| formula | case | method | remark | energy of dissociation at 0 K [eV] |
|---|---|---|---|---|
| gas-phase dissociation MgCp(NHtBu)⁻ → Mg(NHtBu) + Cp⁻ | - | ωB97M-V//ωB97X-D3(BJ) | not checked against measurements; the ion is at best metastable | 1.74 |
| gas-phase dissociation SnH3(NMe2)⁺ → SnH3 + NMe2⁺ (rearranged) | - | ωB97M-V//ωB97X-D3(BJ) | not checked against measurements | 0.81 |
| gas-phase dissociation ScCl3(PMe3)⁻ → ScCl3⁻ + PMe3 | - | ωB97M-V//ωB97X-D3(BJ) | not checked against measurements | 0.45 |
| the gas-phase dissociation Ta(CH2SiMe3)Cl4⁻ → TaCl4⁻ + CH2SiMe3 | - | ωB97M-V//ωB97X-D3(BJ) | not checked against measurements; a ground state's spin is unsure | 2.97 |
| gas-phase dissociation P(SiMe3)Cl2⁻ → P(SiMe3)Cl + Cl⁻ | - | ωB97M-V//ωB97X-D3(BJ) | not checked against measurements | 1.06 |
| gas-phase dissociation ScCl3(thf)⁻ → ScCl3⁻ + THF | thf: tetrahydrofuran | ωB97M-V//ωB97X-D3(BJ) | not checked against measurements | 0.34 |
| the gas-phase dissociation BMe2(tBu)⁺ → BMe2⁺ + tBu | - | ωB97M-V//ωB97X-D3(BJ) | not checked against measurements | 1.19 |
| gas-phase dissociation MgCp2(NH3)⁺ → MgCp2 + NH3⁺ | - | ωB97M-V//ωB97X-D3(BJ) | not checked against measurements | 3.34 |
| gas-phase dissociation La(iPr-fmd)3⁺ → La(iPr-fmd)2⁺ + iPr-fmd | iPr-fmd: N,N'-diisopropylformamidinato | ωB97M-V//ωB97X-D3(BJ) | not checked against measurements | 2.28 |
| gas-phase dissociation WCl4(OiPr)2⁺ → WCl4(OiPr) + OiPr⁺ (rearranged) | - | ωB97M-V//ωB97X-D3(BJ) | not checked against measurements; the ion is at best metastable | -0.84 |
| the gas-phase dissociation Cu(nacnac)(PF3)⁺ → Cu(PF3) + nacnac⁺ (rearranged) | nacnac: N,N'-dimethyl-2,4-pentanediiminato | ωB97M-V//ωB97X-D3(BJ) | not checked against measurements | 2.18 |
| gas-phase dissociation TeH(hmds)⁻ → Te(hmds) + H⁻ | hmds: bis(trimethylsilyl)amido | ωB97M-V//ωB97X-D3(BJ) | not checked against measurements | 2.78 |
| gas-phase dissociation SeH(NHtBu)⁻ (in loosely held pieces) → Se(NHtBu)⁻ + H | - | ωB97M-V//ωB97X-D3(BJ) | not checked against measurements | 1.73 |
| gas-phase dissociation TePhCl⁻ → TePh⁻ + Cl | - | ωB97M-V//ωB97X-D3(BJ) | not checked against measurements | 2.20 |
| gas-phase dissociation Mo(vtms)(CO)5⁺ → Mo(CO)5⁺ + SiMe3(vinyl) | vtms: vinyltrimethylsilane | ωB97M-V//ωB97X-D3(BJ) | not checked against measurements; far from the other functionals | 1.82 |
| the gas-phase dissociation AsCl2(OiPr)⁺ → AsCl(OiPr)⁺ + Cl | - | ωB97M-V//ωB97X-D3(BJ) | not checked against measurements; the ion is at best metastable | 1.14 |
| the gas-phase dissociation ReO2(NMe2)⁺ → ReO2 + NMe2⁺ (rearranged) | - | ωB97M-V//ωB97X-D3(BJ) | not checked against measurements | 1.74 |
| the gas-phase dissociation Pt(OH)(acac)⁻ → Pt(OH) + acac⁻ | acac: acetylacetonato | ωB97M-V//ωB97X-D3(BJ) | not checked against measurements | 2.32 |
| gas-phase dissociation SePhCl⁺ → SePh + Cl⁺ | - | ωB97M-V//ωB97X-D3(BJ) | not checked against measurements | 7.29 |
| gas-phase dissociation Pt(CO)2(NCMe)⁺ (rearranged) → Pt(CO)(NCMe)⁺ + CO | NCMe: acetonitrile | ωB97M-V//ωB97X-D3(BJ) | not checked against measurements | 1.02 |
| gas-phase dissociation MgCp(vinyl)⁻ → Mg(vinyl) + Cp⁻ | - | ωB97M-V//ωB97X-D3(BJ) | not checked against measurements; the ion is at best metastable | 1.75 |